Computed values

| Compound | Symmetry | Method | Compression modulus [GPa] |
|---|---|---|---|
| Ca5Ga2O3N2 | I4/mmm | r2SCAN | 100 |
| yttrium scandium iridium sulfide Y2ScIrS6 | P2_1/c | r2SCAN | 96 |
| intermetallic Co6Ni8CuGa | I4/mmm | r2SCAN | 203 |
| copper cadmium phosphide Cu2CdP8 | P1 | r2SCAN+rVV10 | 78 |
| titanium beryllium boride Ti3BeB5 | Amm2 | r2SCAN | 234 |
| magnesium beryllium selenide MgBeSe2 | P-4m2 | r2SCAN+rVV10 | 64 |
| Li2CuVSe2S2 | Pmn2_1 | r2SCAN | 42 |
| wolframite-type GaNbO4 | - | r2SCAN | 214 |